Simulation summary

compound & system & method & mean BEC of Er [e] & mean BEC of Hf [e] & mean BEC of Zr [e] & mean BEC of O [e] \\
\hline
monoclinic Hf$_{0.5}$Zr$_{0.5}$O$_2$, space group P21/c, doped with erbium (6.25% of cation sites) and containing 1.56% compensating oxygen vacancies & on a (111) polar-phase template at +2% epitaxial strain, in its own energetically favored orientation, one Hf$_{15}$Zr$_{15}$Er$_2$O$_{63}$ quasirandom configuration & r2SCAN+rVV10 & 3.88 & 5.16 & 5.24 & -2.60 \\